Computed values

Crystal & Theory & Remark & Result \\
\hline
a single Ru adatom at an A step (with a square microfacet), with Zn in every third site of its edge, of Ru(0001) & transition-state theory on r²SCAN+rVV10 with PBEsol's prefactor & this method missed its lab check on barriers; the adatom is metastable, as it's lower once it enters or rearranges the surface; the slab's magnetism may be an artefact; the added element's arrangement is assumed; the prefactor is assumed, and may be tenfold off & rate constant k(25 °C) per path for descent of the step by the exchange mechanism 110000 s⁻¹ \\
single Mn adatom at a densely packed step edge of Al(100) & transition-state theory on PBEsol with r²SCAN+rVV10's prefactor & the same calculation in r2SCAN+rVV10 missed its lab check on barriers; the adatom is metastable, as it's lower once it enters or rearranges the surface; the prefactor is assumed, and may be tenfold off & rate constant k(25 °C) per path for descent of the step by the exchange mechanism 7.2e+10 s⁻¹; rate constant k(100 °C) per path for descent of the step by the exchange mechanism 1.7e+11 s⁻¹ \\